Computed values

crystal  symmetry  case  method  remark  result
Zr2Al  I4/mcm  +4.5% uniaxial deformation along [100], cell otherwise fixed  HSE06 hybrid DFT  -  near-Fermi-level density of states (DOS, window half-width ≈ 0.2 eV) 0.877 states/eV per atom; strain energy per atom 17.80 meV atom⁻¹; uniaxial stress σ (positive in tension) 6.113 GPa
ordered Hf0.5Zr0.5TiN  Pm  -  r2SCAN+SOC  -  near-Fermi-level density of states (DOS, window half-width ≈ 0.2 eV) 0.440 states/eV per atom
Ta2Mo  Cmcm  -  AM05  -  near-Fermi-level density of states (DOS, window half-width ≈ 0.2 eV) 0.821 states/eV per atom
CoCuAg8  Cmmm  -  SOGGA  not the ground state  near-Fermi-level density of states (DOS, window half-width ≈ 0.2 eV) 0.568 states/eV per atom; spin polarization near the Fermi level -55.88 %; largest local magnetic moment (spin contribution) 1.612 Bohr magnetons
Zr2Ga  P63/mmc  -  r2SCAN+D3(BJ)  -  near-Fermi-level density of states (DOS, window half-width ≈ 0.2 eV) 0.871 states/eV per atom; orientationally averaged unscreened plasma frequency 4.197 eV; bare in-plane plasma frequency ω_p,ab 3.373 eV; Drude plasma energy ħω_p along the c axis 5.485 eV; orientation-averaged ρλ product 11.41 10⁻¹⁶ Ω m²; ab-plane ρ × λ 16.92 10⁻¹⁶ Ω m²
δ-AuSn  -  uniaxially strained by +3% along [1-100]  HSE06 hybrid DFT  -  near-Fermi-level density of states (DOS, window half-width ≈ 0.2 eV) 0.316 states/eV per atom; Fermi velocity averaged over the Fermi surface 11.45 10⁵ m/s; strain energy per atom 1.368 meV atom⁻¹; uniaxial stress σ (positive in tension) 0.987 GPa
Sc2CrMn2Fe  C2/m  -  GGA-PBEsol  doubtful  near-Fermi-level density of states (DOS, window half-width ≈ 0.2 eV) 0.897 states/eV per atom; spin polarization near the Fermi level 19.23 %; polycrystalline shear modulus in the Voigt-Reuss-Hill approximation 54.12 GPa; VRH-averaged elastic modulus E 145.4 GPa; largest local magnetic moment (spin contribution) 1.247 Bohr magnetons; Hill-averaged Poisson ratio 0.344
Mg2RuZn  Imm2  -  PBEsol+SOC  -  near-Fermi-level density of states (DOS, window half-width ≈ 0.2 eV) 0.498 states/eV per atom; Fermi velocity averaged over the Fermi surface 4.458 10⁵ m/s
SrMgZn2  R-3m  -  BLYP  -  near-Fermi-level density of states (DOS, window half-width ≈ 0.2 eV) 0.663 states/eV per atom; Fermi velocity averaged over the Fermi surface 5.291 10⁵ m/s
Mg4LaAl3  P4/mmm  -  HSE06 hybrid DFT  -  near-Fermi-level density of states (DOS, window half-width ≈ 0.2 eV) 0.334 states/eV per atom
TiWCAs  P-6m2  -  r2SCAN meta-GGA  -  near-Fermi-level density of states (DOS, window half-width ≈ 0.2 eV) 0.388 states/eV per atom
NbAg4  I4/m  (001) plane strained biaxially by -3%  HISS  -  near-Fermi-level density of states (DOS, window half-width ≈ 0.2 eV) 0.525 states/eV per atom; strain energy per atom 7.453 meV atom⁻¹; average in-plane stress (tensile positive) -3.396 GPa
Ti2Al  P63/mmc  -  PBEsol+SOC  -  near-Fermi-level density of states (DOS, window half-width ≈ 0.2 eV) 1.149 states/eV per atom
Mn6N  P-31m  +1.6% biaxial strain in (0001), no Poisson relaxation  r2SCAN meta-GGA  -  near-Fermi-level density of states (DOS, window half-width ≈ 0.2 eV) 1.065 states/eV per atom; strain energy per atom 10.87 meV atom⁻¹; average in-plane stress (tensile positive) 10.49 GPa
HfTa2N  P4/nmm  -  r2SCAN+D3(BJ)  -  near-Fermi-level density of states (DOS, window half-width ≈ 0.2 eV) 0.602 states/eV per atom
PbRuF6  R-3  -  r2SCAN meta-GGA  doubtful: the run may have ended in a false, metastable or unconverged electronic or spin state  near-Fermi-level density of states (DOS, window half-width ≈ 0.2 eV) 0.615 states/eV per atom; spin polarization near the Fermi level -100 %
Sc3Ir2Cu  P4/mmm  -  vdW-DF3-opt1  doubtful  near-Fermi-level density of states (DOS, window half-width ≈ 0.2 eV) 0.481 states/eV per atom
Ba3MoSe6  C2/m  -  GGA-PBEsol  -  near-Fermi-level density of states (DOS, window half-width ≈ 0.2 eV) 0.394 states/eV per atom
Mg2LaPd2  I4/mmm  -  r2SCAN meta-GGA  -  near-Fermi-level density of states (DOS, window half-width ≈ 0.2 eV) 0.446 states/eV per atom; orientationally averaged unscreened plasma frequency 4.840 eV; bare in-plane plasma frequency ω_p,ab 4.777 eV; Drude plasma energy ħω_p along the c axis 4.963 eV; orientation-averaged ρλ product 14.28 10⁻¹⁶ Ω m²; ab-plane ρ × λ 14.60 10⁻¹⁶ Ω m²
TiNb5  Cmmm  at 10 GPa  HSE03  -  near-Fermi-level density of states (DOS, window half-width ≈ 0.2 eV) 1.177 states/eV per atom
B8 aluminum monophosphide  -  -  r2SCAN meta-GGA  -  near-Fermi-level density of states (DOS, window half-width ≈ 0.2 eV) 0.126 states/eV per atom
RuCu2Ag  F-43m  -  DFT-LDA  -  near-Fermi-level density of states (DOS, window half-width ≈ 0.2 eV) 1.255 states/eV per atom; Fermi velocity averaged over the Fermi surface 1.296 10⁵ m/s; spin polarization near the Fermi level -68.28 %; largest local magnetic moment (spin contribution) 0.832 Bohr magnetons
Heusler Co2MnSb  -  at 6 GPa  r2SCAN+rVV10  -  near-Fermi-level density of states (DOS, window half-width ≈ 0.2 eV) 0.187 states/eV per atom; Fermi velocity averaged over the Fermi surface 8.480 10⁵ m/s; spin polarization near the Fermi level 99.98 %; largest local magnetic moment (spin contribution) 3.608 Bohr magnetons
HfTiMn4  F-43m  -  AM05  -  near-Fermi-level density of states (DOS, window half-width ≈ 0.2 eV) 1.138 states/eV per atom; spin polarization near the Fermi level 26.55 %; largest local magnetic moment (spin contribution) 0.670 Bohr magnetons